Simulation summary

1. Si4C3Ge in No. 38, +2% uniaxial deformation along [001], cell otherwise fixed: DFT-LDA average DOS within approximately ±0.2 eV of the Fermi level 0.102 states/eV per atom
2. niobium phosphide (NbP) in No. 109, biaxially strained by -3% in the (001) plane: GGA-PBE volume 15.5 Å^3/atom
3. Zr2GeSiO8 in I-4, -3% uniaxial strain along [100], other dimensions held: rigid-ion Morse (force field) energy difference ΔE with respect to the unstrained lattice 15.13 meV per atom, uniaxial stress (tension positive) -16.18 GPa
4. ordered Ba0.5Ca0.5TiO3 in No. 25, +3% strain applied along the [010] axis: GGA-PBE volume 12.9 Å^3/atom
5. NaLiCu2Se2 in P4mm, +3% uniaxial strain along [001], other dimensions held: MACE-MPA-0 (machine-learned potential) (remark: without LO-TO splitting) top zone-centre optical mode 229 cm^-1
6. PbCsF2I in No. 47: HSE06@PBE theoretical direct gap Eg,dir 3.907 eV
7. B2PN, 2D slab, biaxial strain ε∥ = +1.5%: r²SCAN CBM depth below vacuum 3.04 eV
8. ZrHf2O6 in No. 164: r²SCAN (remark: doubtful: it includes the strain energy of another functional's geometry) heat of formation -3.81 eV/atom
9. Hg2Pb3Te5 in No. 12, biaxially strained by -2.4% in the (100) plane: GGA-PBEsol longest Pb bond length in the first coordination shell 3.190 Å, out-of-plane strain ε⊥ for the (100) orientation 3.098 %
10. Nb4BPTe2 in No. 164: SevenNet-l3i5 (machine-learned potential) (remark: without LO-TO splitting) top zone-centre optical mode 490 cm^-1
11. Zn3PAs in No. 67: r²SCAN heat of formation -0.05 eV/atom
12. ordered In0.6Ga0.4As0.4Sb0.6 in No. 160: PET-OMAD-S (machine-learned potential) incompressibility 47 GPa
13. VNi2Si in Fm-3m: SevenNet-l3i5 (machine-learned potential) elastic constant C11 212.6 GPa, elastic constant C12 220.6 GPa, elastic constant C44 43.36 GPa
14. SnTiSr2O6 in No. 87, +1.6% strain applied along the [100] axis: MACE-MPA-0 (machine-learned potential) lowest zone-center optical phonon frequency (negative if imaginary) -66.10 cm^-1
15. CoReGe2 in No. 4: PET-OMat-S (machine-learned potential) heat of formation 0.00 eV/atom
16. Mg2PbSeTe2 in No. 8: r²SCAN lowest zone-center optical phonon frequency (negative if imaginary) 13.94 cm^-1, mean electronic dielectric constant ε∞ 6.308, directionally averaged long-wavelength refractive index 2.512